Calculated properties

compound, symmetry, system, observed, method, remark, result
TiCoGe (titanium cobalt germanide), P6₃mc, "(10-10) slab, 10.3 Å thick layer", -, HSE06, doubtful: it includes the strain energy of another functional's geometry, surface energy 2.52 J m-2
Pd₂Se₃ (palladium selenide), Pbcn, "(010) slab, 9.8 Å thick layer", -, PBEsol, -, density of states N(E) averaged over approximately E_F ± 0.2 eV 0.613 states/eV per atom
Co-Ni compound CoNi₃, I4/mmm, -, "CoNi3 (Fm-3m): ordered moment = 1.9 μB (for Co, neutron diffraction)", PBEsol, -, density of states N(E) averaged over approximately E_F ± 0.4 eV 1.318 states/eV per atom; spin polarization around the Fermi energy -70.50 %; maximum site-projected spin moment 1.730 μB
Pr₂O₂S, P-3m1, -, -, HSE06, -, maximum site-projected spin moment 1.890 μB
NbMo₂ReS₈ (niobium molybdenum rhenium sulfide), Pmm2, -, -, HSE06+D3(BJ), -, density of states N(E) averaged over approximately E_F ± 0.4 eV 0.226 states/eV per atom
ordered In₀.₂Ga₀.₈P₀.₈Sb₀.₂, Imm2, "neutral gallium vacancy (next to 3 P and 1 Sb), 30-atom supercell, referenced to the pure elements", -, HSE06, doubtful: it includes the strain energy of another functional's geometry, formation energy E_f 1.98 eV
Sr-Pd compound Sr₂Pd₃, C2/c, "tantalum incorporated on the strontium sublattice, site fraction 1/12", -, PBEsol, -, substitution energy 2.80 eV
Ta-W compound Ta₃W, R-3m, "(0001) slab, 5.6 Å thick layer", -, r2SCAN, -, surface energy 3.16 J m-2